bare Pt(111), O atom (bonded to O, and to Pt of the surface) of intact adsorbed O2, coverage 0.94 per nm² | r2SCAN+rVV10 | d_O-O: 1.39 Å | length of the O-Pt bond to the substrate: 2.00 Å | height above the topmost non-hydrogen atom of the adsorbate-free surface: 1.8 Å
CCHN(ads) → CHC(ads) + N(ads) on CoSi2(110) with mixed Co/Si termination | harmonic transition-state theory on rev-vdW-DF2 (remark: this method missed its lab check on barriers) | log10 of the forward rate constant in s⁻¹ at 200 °C: 2.2 | log10 of the forward rate constant in s⁻¹ at 300 °C: 4.1 | log10 of the forward rate constant in s⁻¹ at 400 °C: 5.5 | lg(k_rev/s⁻¹) at 300 °C, site-normalised, unit coverages: 8.8
amorphous ternary oxide containing indium and gallium in a mole ratio of 1 to 5, O atom (neighbours Ga at 1.83 Å (which has 5 O), Ga at 1.83 Å (5 O), Ga at 2.04 Å (5 O)), quenched sample no. 3, free of defects, convolved with a 1 eV broadening function, energies calibrated on the observed peak of ZnO | r2SCAN with a full core hole (remark: such values missed their lab check; a learned potential made the glass) | X-ray absorption onset E_onset at the O K edge (0.25 Mb criterion): 532.58 eV | absorption-weighted mean photon energy ⟨E⟩ at the O K edge from 528 to 548 eV: 539.00 eV | oxygen K-edge absorption peak energy (1st of 3 peaks): 535.0 eV | energy of the 2nd of 3 maxima in the oxygen K-edge X-ray absorption spectrum: 540.4 eV | O K-edge XANES peak position (peak 3 of 3): 544.5 eV
TaN (tantalum(III) nitride) (P-6m2, #187), cleavage fracture on a (10-10) plane decorated with Mn_Ta substitutional defects, WC-type, Mn at 2.95 atoms/nm² (1 per 4 primitive cells of the plane), neutral cell, cleavage between planes 1.70 Å apart, N outermost on one fracture face and Ta on the other | r²SCAN (remark: r2SCAN probably overstates the clean faces' magnetism) | normal traction Tn at rigid opening δ = 0.25 Å: 40.0 GPa | normal traction Tn at rigid opening δ = 0.45 Å: 50.0 GPa | normal traction Tn at rigid opening δ = 0.53 Å: 50.7 GPa | normal traction Tn at rigid opening δ = 0.65 Å: 49.3 GPa | normal traction Tn at rigid opening δ = 0.9 Å: 40.8 GPa | normal traction Tn at rigid opening δ = 1.4 Å: 13.2 GPa
amorphous Al2O3 with 7.2 OH/nm², band of the symmetric Al-O stretch of OH bonded to two Al (one mode per cell), cell area 1.1 nm² | rev-vdW-DF2 (remark: such values missed their lab check in r2SCAN+rVV10; one small patch, and a learned potential made the glass; less sure, as it couples to atoms that were held) | harmonic frequency: 614 cm⁻¹
HfC (Fm-3m), in tension along [111], other stresses relaxed | r²SCAN | ε_trans (⊥ load, ⊥ [1-10]) at ε_axial = +15%: -2.0 %
RhF6 adsorbed on Si-precovered Rh(111) with 9.9 Si atoms per nm², surface cell area 1.01 nm² | rev-vdW-DF2 (remark: an adsorbed state may be short-lived; it may split as it lands) | smallest bond length between Rh of the adsorbate and Si of the surface: 2.82 Å | smallest bond length between F of the adsorbate and Si of the surface: 1.63 Å | r_max(Rh–F), adsorbate-internal bonds: 2.33 Å
6-atom Fe nanocluster on the (101) face of α-cristobalite SiO2 carrying 2.4 Me3SiO groups/nm² and 2.4 OH groups/nm², most stable configuration found, no reaction with the surface | PBEsol (remark: the same calculation in r2SCAN+rVV10 missed its lab check; may include a change of the surface itself; an atom lies within the surface; rests on an intact structure that is metastable against reacting with the surface) | E_f/atom, referenced to the bulk metal: 2.46 eV | per-atom atomization energy of the supported cluster, to free atoms and the bare surface: 3.20 eV | energy required to break up into separate 4- and 2-atom clusters on the surface: 3.17 eV | energy required to break up into separate 3- and 3-atom clusters on the surface: 3.98 eV
Mo2N (dimolybdenum nitride) (I41/amd, #141), Li_Mo | r²SCAN (remark: not checked against measurements; the host's order may not be its lowest; the perfect host can distort, which makes this less sure; the ideal crystal is unstable in this method; may not be converged with the cell's size) | Li impurity formation energy, referenced to bulk Li and bulk Mo: -1.21 eV
monoclinic ZrO2 (P21/c), Al on Zr's site next to N on O's site, charge +1, spin 1/2, on the O site with 3 Zr at a mean 2.09 Å, about C1 symmetry, nucleus: Zr with 7 O at 2.01 to 2.36 Å, 3.28 Å from the atom with the most spin | DD-PBE0 on HSE06 geometries (remark: this charge is never the stable one; the isotropic part is numerically unsure by about 3 MHz; the isotropic part lacks core polarization) | isotropic hyperfine parameter a for zirconium-91: -9.09 MHz
reactant adduct in the vapor-phase protolysis step WO(NH2)3F + NH3 → WO(NH2)4 + HF, 2S+1 = 1 | ωB97X-D3(BJ) | entropy relative to the separated reactants at 298 K and 1 bar: -134.2 J/(mol K) | Hirshfeld fragment charge (first reactant): -0.23 e
MoO2F2* → MoO2F* + F* on Mo(110) precovered with 10.7 F/nm², surface cell area 1.12 nm² | rev-vdW-DF2 (remark: this method missed its lab check on clean surfaces' barriers; the layer has a lower arrangement that the search missed; the saddle has no imaginary mode on a rigid slab; the layer rearranges into a higher form than its reference, and a lower one may exist; an earlier saddle may be higher) | transition-state energy referenced to the vapour-phase reactant: -2.95 eV | transition-state destabilisation relative to the clean surface, both energies referenced to the gas (positive = less stable): 0.66 eV
TiSi2 (Fddd), randomly placed Mo atoms on Ti sites, 2.9 per 100 lattice sites, or 9% of the Ti sites, atoms at rest, averaged over directions | PBEsol + Kubo-Greenwood (remark: the extrapolation to zero broadening is over 20% unsure) | residual electrical resistivity: 20.8 micro-ohm cm | concentration-normalised residual resistivity of the defects: 7.3 μΩ cm per % of sites
3C-carborundum (F-43m, #216), B_Si–B_Si complex, 3C polytype, charge -1, Cs symmetry, local vibrational mode: the 3rd highest of 4, mostly of atoms other than the defect's B and B, in a phonon gap | r²SCAN | kinetic energy fraction of the mode localized on the smaller contributor of the 2 C neighbors at 1.66 Å from the defect B: 0.03
free-standing 2H-MoS2 monolayer with an Ru interstitial inside the layer | dielectric-dependent range-separated hybrid r2SCAN | lowest-energy charge state for a mid-gap Fermi level: 0.00 e | most positive stable charge state: 1 e | lower limit of the stable charge-state range: 0.00 e
Hf0.5Zr0.5O2 in the antipolar Pbca structure, dual-substituted on the cation sublattice with 6.25% Sc and 6.25% P, fully relaxed, single Hf14Zr14Sc2P2O64 SQS | r2SCAN+rVV10 | effective CN of Sc: 5.9 | average bond length of Sc: 2.127 Å | effective CN of Hf: 6.6 | average bond length of Hf: 2.126 Å | effective CN of Zr: 6.5 | average bond length of Zr: 2.137 Å
the aqueous cleavage of the Si-C bond of Si(OH)3-CH3 (a cluster model of a low-k organosilicate) by HF, 4 further explicit waters, etchant at 1 mol/L, an alternative to the lowest path found, associative path | LC-ωPBE-D3(BJ)/SMD//B3LYP-D4 (remark: this method missed its lab check) | ΔG‡ at 25 °C (maximum rise in G from the reactants or any prior minimum): 171.8 kJ/mol
amorphous InGaZnO4 with 6.9 OH per nm², band of the skeletal bend at C bonded to three C and N (mixed with the rock of CH3 bonded to C; the highest in wavenumber of 3 such; one mode per cell) at the reacting site before the step O-SiH2(NHtBu)* + H2O → O-SiH2(OH)* + tBuNH2 (earlier: SiH2(NHtBu)2 binds at O-H and loses NHtBu as tBuNH2), 1.2 nm² cell | r2SCAN+rVV10 (remark: one small patch, and a learned potential made the glass) | contribution of the assigned motion to the band: 38 %
Hf0.5Zr0.5O2:(Ba,W) in the polar Pca2₁ phase, on 6.25% and 6.25% of cation sites respectively, σ = 0, Hf14Zr14Ba2W2O64 SQS (one configuration), homogeneous P reversal through Pbcm, O anions traversing the metal planes | r2SCAN+rVV10 (remark: not checked against measurements) | ΔEsw (switching barrier): 116.8 meV per formula unit | energy of the polarization-reversed state with respect to the starting state, for a fixed dopant arrangement: 0.1 meV per formula unit | spontaneous polarization Ps (half the switched charge along c): 79.1 μC/cm²
amorphous phase of In-Ga-Zn-O with 3:2:1 cation stoichiometry, O atom (neighbours Ga at 1.88 Å (which has 4 O), In at 2.09 Å (6 O), In at 2.28 Å (5 O)), defect-free quenched configuration #5 | r2SCAN ΔSCF (remark: not checked against measurements; a learned potential made the glass) | O 1s core-level binding energy shift relative to the O average in the defect-free film: -0.09 eV
InN (indium mononitride) (P63mc, #186), WZ, [2-1-10] tension, other σij = 0 | r²SCAN | true axial stress σt under 1% tensile strain: 1.55 GPa | true axial stress σt under 2.5% tensile strain: 3.79 GPa | true axial stress σt under 5% tensile strain: 7.35 GPa | true axial stress σt under 7.5% tensile strain: 10.6 GPa | true axial stress σt under 10% tensile strain: 13.4 GPa | true axial stress σt under 12.5% tensile strain: 15.9 GPa
decomposition of adsorbed Ru(CH3CH(CH2)CH3)F4 to adsorbed RuF4 and CH3CH(CH2)CH3 species on the Al/Ru-terminated (110) surface of RuAl | optB88-vdW//rev-vdW-DF2 (remark: this method puts whole depositions too far uphill) | reaction energy with each species adsorbed separately: -0.41 eV
amorphous Ga-Zn oxide (Ga:Zn = 2:1), O atom (bonded to 3 Ga; 3.73 Å from the defect) at an O vacancy holding one H (charge +1; as H on metal; the missing O was bonded to 2 Ga and 1 Zn; nearest metals Zn at 1.7 Å, Ga at 1.8 Å, Ga at 3.1 Å, Ga at 3.3 Å and Ga at 3.3 Å) | LAK on r2SCAN geometries (remark: such values missed their lab check; a learned potential made the glass) | ¹⁷O quadrupole coupling C_Q (eQV_zz/h): 3.72 MHz
additional rhodium atom in the amorphous GeO2 matrix, εF = Eg/2, referenced to the VBM | DD-PBE0 on r2SCAN geometries (remark: not checked against measurements; a learned potential made the glass; this method may prefer other sites) | lowest-energy charge state: 1 e
B on Si's site with added H near the interface of nitrided SiO2 on 4H-SiC(11-20), 1.9 Å into the 4H-SiC from interface 1 | r²SCAN (remark: one site in one model; shallow levels aren't counted) | energetically favoured defect charge q throughout the energy gap of 4H-SiC: 0.00 e
PtAl (P213, #198), freestanding 1.22 nm thick membrane with (100) surface orientation, made, thickness: 10 atomic layers, both terminations: Al/Pt, cut 0.92 Å above the next Al/Pt layer, top-face adsorbate: Cl (ordered, 4.2 atoms/nm²), T: 300 K, current: in-plane <100> axis of higher conductance, projection: atomic spheres | r²SCAN | layer-resolved ballistic conductance fraction (layer 6 from the top, mixed Al–Pt plane): 7.6 % | layer-resolved ballistic conductance fraction (layer 7 from the top, mixed Al–Pt plane): 8.9 % | layer-resolved ballistic conductance fraction (layer 8 from the top, mixed Al–Pt plane): 7.7 % | layer-resolved ballistic conductance fraction (layer 9 from the top, mixed Al–Pt plane): 12.2 % | layer-resolved ballistic conductance fraction (layer 10 from the top, mixed Al–Pt plane): 11.7 %
amorphous ternary oxide containing indium and zinc in a mole ratio of 1 to 5, Zn atom (bonded to 3 O and 1 H; to 4 O without the defect; 1.75 Å from the defect) at interstitial H (charge -1; as H on metal; nearest metals Zn at 1.7 Å, Zn at 1.7 Å, Zn at 1.7 Å, Zn at 3.3 Å and Zn at 3.4 Å) | HSE06 on r2SCAN geometries (remark: such values missed their lab check; a learned potential made the glass; usually not the lowest form at this charge; the sign means little, as η is near 1) | C_Q (e²qQ/h) of ⁶⁷Zn: -20.0 MHz
BeSe (beryllium selenide) (F-43m, #216), pure shear stress on the (111) plane in the [1-10] direction | r²SCAN | shear stress based on instantaneous area at a shear strain γ of 38.5%: 10.5 GPa | shear stress based on instantaneous area at a shear strain γ of 39.4%: 10.3 GPa
amorphous phase of In-Ga-Zn-O with 2:1:2 cation stoichiometry, Ga atom (bonded to 4 O; to 5 O without the defect; 2.03 Å from the defect) at an O vacancy (charge +2; the missing O was bonded to 2 In and 1 Ga; nearest metals Ga at 2.0 Å, In at 2.2 Å, In at 2.5 Å, Ga at 3.3 Å and Zn at 3.6 Å) | r²SCAN (remark: such values missed their lab check; a learned potential made the glass; includes a lasting rearrangement of the glass) | ⁷¹Ga C_Q: 18.9 MHz | asymmetry parameter of the nuclear quadrupole interaction: 0.69
splitting of chemisorbed SiFI into adsorbed SiF and an iodine adatom on Si-terminated Mo5Si3(110) | r2SCAN+rVV10//rev-vdW-DF2 (remark: not checked against measurements) | reaction energy with each species adsorbed separately: -0.59 eV
interstitial H atom in amorphous InGaSnZnO of composition In:Ga:Sn:Zn = 2:1:1:2, sample average | r2SCAN + transition-state theory (remark: a learned potential made the glass; the activation energy is too high, to judge by measurements on In-Ga-Zn oxides) | activation energy of the defect's diffusivity at charge +1, 100 to 400 °C: 1.22 eV
near-interface C_O plus H in an a-HfO2/a-InGa3Zn2O8 stack, z = 0.1 Å into amorphous HfO2, with z = 0 at interface 1 | HISS (remark: one site in one model; one charge is only metastable; the glass itself may hold the carrier; includes a wider rearrangement of the stack; its depth differs with its charge; the same calculation in HSE06 missed its lab check) | ε(+5/+1) − E_VBM, a-InGa3Zn2O8: 3.87 eV | ε(+1/-1) − E_VBM, a-InGa3Zn2O8: 4.36 eV